First-principles data

[TASK on r²SCAN+rVV10 geometries] HfS2 (P-3m1) with Br on 2.08% of the S sites (6.2×10²⁰ cm⁻³), bulk layered crystal, periodic array of neutral dopants, at the undoped r2SCAN+rVV10 lattice, no spin-orbit coupling (remark: the same calculation in HSE06 missed its lab check): rigid-band electron optical effective mass of the undoped host at equal carrier density = 0.707 m_0, unscreened plasmon energy of the undoped host at matched electron density in the rigid-band approximation (RBA) = 1.10 eV
[r2SCAN] amorphous multicomponent oxide with In, Ga and Zn cations in a mole ratio of 1:1:4, O atom (bonded to 2 In and 2 Zn; 2.95 Å from the defect) at interstitial H (charge +1; as a hydroxyl; nearest metals Zn at 2.4 Å, Zn at 2.5 Å, Zn at 2.5 Å, Zn at 2.7 Å and In at 3.2 Å) (remark: such values missed their lab check; a learned potential made the glass): C_Q(¹⁷O) = 2.05 MHz, quadrupolar asymmetry parameter η_Q = 0.59